AlHBr adsorbed on the W(110) surface by rev-vdW-DF2 (remark: some starts fell apart, so it may be short-lived) -> total net Bader charge summed over the adsorbate atoms 0.13 e, adsorption-induced work function change at a coverage of one adsorbate per 1.14 nm² 0.34 eV, highest-frequency harmonic mode of the adsorbate 1565 1/cm
TiCl4 adsorbed on Ge(111), with one Cl on each top Ge atom, coverage 0.80 per nm², intact by r2SCAN+rVV10 -> q$_{ads}$ (Bader, net) 0.01 e, vacuum level shift upon adsorption 0.01 eV
tBuOH adsorbed on hydroxylated anatase TiO2(001), with 4.7 terminal OH per nm², undissociated, 0.78 molecules/nm² by r2SCAN+rVV10 (remark: the real surface's reconstruction is left out) -> q$_{ads}$ (Bader, net) 0.06 e, vacuum level shift upon adsorption -0.39 eV
O$_{3}$ adsorbed on TiN(111) whose next N layer is made up entirely of O, with one H per three O, attached to O, undissociated, 1.08 molecules/nm² by r2SCAN+rVV10 (remark: an idealized termination; at best metastable, as a reacted form is lower in r2SCAN+rVV10; a bond of the surface opens) -> q$_{ads}$ (Bader, net) -1.13 e, work function change upon adsorption 1.02 eV
Ta(HN(CH3)2)(N(CH3)2)2N adsorbed on N-terminated ε-TaN(10-11) by rev-vdW-DF2 -> total net Bader charge summed over the adsorbate atoms -0.21 e, adsorption-induced work function change at a coverage of one adsorbate per 1.96 nm² -1.00 eV, highest-frequency harmonic mode of the adsorbate 3043 1/cm
(benzene)(1,3-cyclohexadiene)ruthenium adsorbed on amorphous SiO2 with 2.1 OSiMe3 and 2.1 OH per nm², undissociated, 0.69 molecules/nm² by r2SCAN+rVV10 (remark: one small patch, and a learned potential made the glass; the surface is metastable, as it has a lower form) -> q$_{ads}$ (Bader, net) 0.01 e, vacuum level shift upon adsorption 0.16 eV
CHOH/Ru(0001) with 1.9 EtCp nm⁻² preadsorbed, A = 1.59 nm² by rev-vdW-DF2 (remark: an adsorbed state may be short-lived) -> total net Bader charge summed over the adsorbate atoms -0.49 e, adsorption-induced work function change -0.10 eV, highest-frequency harmonic mode of the adsorbate 3474 1/cm
SiIN(C(CH$_{3}$)(NCH$_{3}$))(CH$_{3}$) adsorbate on Si-terminated CoSi$_{2}$(111) by rev-vdW-DF2 -> total net Bader charge summed over the adsorbate atoms -0.21 e, adsorption-induced work function change at a coverage of one adsorbate per 1.12 nm² -1.32 eV, highest-frequency harmonic mode of the adsorbate 3073 1/cm
adsorbed Rh(C$_{2}$H$_{4}$) on Al/Rh-terminated RhAl(110) by rev-vdW-DF2 -> total net Bader charge summed over the adsorbate atoms -0.85 e, adsorption-induced work function change at a coverage of one adsorbate per 1.01 nm² -0.44 eV, highest-frequency harmonic mode of the adsorbate 3108 1/cm
SiMe2Cl2 adsorbed on bare Rh(111), coverage 1.01 per nm², intact by r2SCAN+rVV10 (remark: at best metastable, as a reacted form is lower in r2SCAN+rVV10) -> q$_{ads}$ (Bader, net) 0.05 e, work function change upon adsorption -1.56 eV
O3 adsorbed on amorphous Si3N4 with 4.3 NH2 and 4.3 NH per nm², coverage 0.86 per nm², intact by r2SCAN+rVV10 (remark: one small patch, and a learned potential made the glass; the surface is metastable, as it has a lower form; at best metastable, as a reacted form is lower in r2SCAN+rVV10) -> q$_{ads}$ (Bader, net) -1.09 e, vacuum level shift upon adsorption 0.47 eV
adsorbed SiH$_{4}$ on a hydroxylated monoclinic HfO$_{2}$($\bar{1}$11) slab with 2.3 terminal OH, 2.3 bridging OH and 2.3 H$_{2}$O per square nanometre, undissociated, 0.76 molecules/nm² by r2SCAN+rVV10 -> q$_{ads}$ (Bader, net) 0.02 e, vacuum level shift upon adsorption -0.09 eV
CH$_{4}$ adsorbate on a bare β-Mo$_{2}$N(001) slab, undissociated, 0.69 molecules/nm² by r2SCAN+rVV10 (remark: the surface is metastable, as it has a lower form) -> q$_{ads}$ (Bader, net) -0.04 e, work function change upon adsorption -0.22 eV
SiHI2 adsorbed on Si-terminated MnP-type RhSi(011) (axes b < a < c) by rev-vdW-DF2 (remark: some starts fell apart, so it may be short-lived) -> total net Bader charge summed over the adsorbate atoms 0.15 e, adsorption-induced work function change at a coverage of one adsorbate per 1.58 nm² -0.15 eV, highest-frequency harmonic mode of the adsorbate 1590 1/cm
CH$_{3}$NH/TaSi$_{2}$(10$\bar{1}$2) (Si-terminated) by rev-vdW-DF2 -> total net Bader charge summed over the adsorbate atoms -0.70 e, adsorption-induced work function change at a coverage of one adsorbate per 1.53 nm² -0.48 eV, highest-frequency harmonic mode of the adsorbate 3324 1/cm
SiH(CH$_{3}$)$_{3}$ adsorbed on Ir(111) with a precoverage of 7.8 CH$_{3}$ nm⁻², A = 1.03 nm² by rev-vdW-DF2 -> total net Bader charge summed over the adsorbate atoms 0.00 e, adsorption-induced work function change 0.15 eV, highest-frequency harmonic mode of the adsorbate 3017 1/cm